First-principles data

| formula | space group | system | theory | remark | result |
|---|---|---|---|---|---|
| cubic AlOs | Pm-3m, cubic | point defect Re_{Al}, Δμ_i ≤ 0 and vacancy E_f ≥ 0 as the only bounds on the rich limits, no limits from other compounds | PBEsol on r²SCAN geometries | not checked against measurements | Re impurity formation energy in the Os-rich limit, referenced to bulk Re 0.26 eV; Re impurity formation energy in the Al-rich limit, referenced to bulk Re 0.97 eV |
| gaseous ZrFCl | - | name: chlorofluorozirconium | binary-encounter-Bethe (BEB) theory on G0W0 levels//ωB97X-D3(BJ) | not checked against measurements | Maxwellian-averaged ionization rate coefficient at an electron temperature of 2 eV 7.5e-16 m³/s; Maxwellian-averaged ionization rate coefficient at an electron temperature of 3 eV 4.1e-15 m³/s; Maxwellian-averaged ionization rate coefficient at an electron temperature of 5 eV 2e-14 m³/s; Maxwellian-averaged ionization rate coefficient at an electron temperature of 10 eV 8.3e-14 m³/s |
| amorphous Ga-Zn oxide (Ga:Zn = 2:1) | - | Ga atom (neighbours O at 1.83, 1.85 and 1.94 Å; nearest metal Zn at 2.84 Å; 1.85 Å from the defect) with the most spin in its sphere at an O vacancy (charge +1; the missing O was bonded to 2 Ga and 1 Zn; nearest metals Ga at 1.9 Å, Zn at 2.5 Å, Zn at 2.9 Å, Ga at 3.2 Å and Ga at 3.5 Å) | LAK on r²SCAN geometries | not checked against measurements; a learned potential made the glass; the isotropic part lacks core polarization; this form is never the stable one in HSE06 | isotropic ⁶⁹Ga hyperfine interaction A_iso 2819 MHz; ⁶⁹Ga hyperfine tensor eigenvalue closest to zero 2747 MHz; intermediate-magnitude principal value of the ⁶⁹Ga hyperfine tensor 2748 MHz; ⁶⁹Ga hyperfine tensor eigenvalue of greatest magnitude 2961 MHz |
| HCOOH(ad) → HCOO(ad) + H(ad) on Cp/Ir(211) (Cp precoverage 1.6 × 10¹⁴ cm⁻²) | - | surface cell area 1.82 nm² | harmonic transition-state theory on rev-vdW-DF2 | this method missed its lab check on clean surfaces' barriers; any barrier to entering the layer is left out | log10 of the reactive uptake coefficient at 300 °C, excluding site blocking by the layer 0.0 |
| hexagonal La2O3(0001) hydroxylated to 10.0 OH/nm² | - | reaction O-AlMe(OiPr)* + H2O → O-Al(OH)(OiPr)* + CH4 (co-reactant's ligand exchange; following O-H* + AlMe2(OiPr) → O-AlMe(OiPr)* + CH4; the grafted Al is bonded to one O and one OH of the surface), 1.20 nm² surface cell | r²SCAN+rVV10 | this method missed its lab check on barriers | forward reaction barrier from the adsorbed state 1.10 eV; relative energy of the transition state (zero = separated reactants) 0.30 eV; energy barrier of the reverse surface reaction, from adsorbed products 2.12 eV |
| a free-standing (100) film of 8 cation layers cut from rock salt (Fm-3m) GaN | - | 2×2 cell, with 3 H2O taken up on each face per 36 Å² cell | PBEsol on r²SCAN+rVV10 geometries | not checked against measurements; it may have no barrier to the lower form; only metastable | energy with respect to bulk wurtzite (P63mc) and gas-phase H2O at 0 K 716.0 meV per cation |
| surface step Cu(dmap)2* → Cu(CH3N(CH3)CH2C(CH3)O)(dmap)* + H* on the Al-terminated θ-CuAl2(001) surface with a precoverage of 2.7 C2H5 per nm² | - | 1.83 nm² cell, dmap: 1-dimethylamino-2-propoxide | optB88-vdW//rev-vdW-DF2 | the same calculation in rev-vdW-DF2 missed its lab check on clean surfaces' barriers; the clean surface was searched harder than the layer; further bonds break past the saddle | E_TS(covered) − E_TS(clean), both relative to the gas phase 0.00 eV |
| 4H-SiC | P63mc | Cl on C's site next to a vacancy of C, 4H polytype, charge +2, C1 symmetry, atom: the defect's Cl, with 4 Si as neighbours | RPBE at r²SCAN's lattice | - | Einstein frequency along the stiffest axis (all other atoms fixed) 299 cm⁻¹ |